DFT results

formula; symmetry; case; theory; remark; result
Al2 Pt1; Fm-3m; lanthanum impurity atoms dissolved, rich limits set by the pure elements or spontaneous vacancies, ignoring other compounds; optB86b-vdW on r²SCAN geometries; "the same calculation in r2SCAN missed its lab check; may not be converged with the cell's size; this route is in doubt"; "Q (V_Al mechanism, equilibrium, Pt-rich, from the most stable site) 1.09 eV; equilibrium activation energy Q for diffusion via Al vacancies in the Al-rich limit, measured from its lowest-energy site 2.81 eV"
Al2 Cu1; I4/mcm; vanadium impurity atoms dissolved, rich limits set by the pure elements or spontaneous vacancies, ignoring other compounds; RPBE on r²SCAN geometries; "the same calculation in r2SCAN missed its lab check; this route is in doubt"; "Q (V_Al mechanism, equilibrium, Cu-rich, from the most stable site) 1.70 eV; equilibrium activation energy Q for diffusion via Al vacancies in the Al-rich limit, measured from its lowest-energy site 1.95 eV"
Al3 Ti1; I4/mmm; osmium impurity atoms dissolved, rich limits set by the pure elements or spontaneous vacancies, ignoring other compounds; optB86b-vdW on r²SCAN geometries; "the same calculation in r2SCAN missed its lab check; this route is in doubt"; "Q (V_Al mechanism, equilibrium, Ti-rich, from the most stable site) 2.76 eV; equilibrium activation energy Q for diffusion via Al vacancies in the Al-rich limit, measured from its lowest-energy site 4.85 eV"